Calculated properties

At the r2SCAN+rVV10 level, a (110) slab of Cu₂In₂SiS₆ (space group Cc) shows a surface energy σ of 0.57 J/m2.
According to r2SCAN, a (21-30) slab of CaAl₂P₂ (space group P6₃/mmc) has a surface energy σ of 0.98 J/m2.
According to r2SCAN+D4, Rh₃Al₄ (space group R-3m) has a volume per atom of 14.5 A^3/atom.
At the r2SCAN, from the Fermi surface level, YZr4N5 (space group I4/m) shows a mean free-carrier plasma frequency ω_pl of 6.94 eV.